Calculations on Ta2Ru (P4/mmm) with r2SCAN+D3(BJ) yield a formation energy from the elements of -0.31 eV atom⁻¹.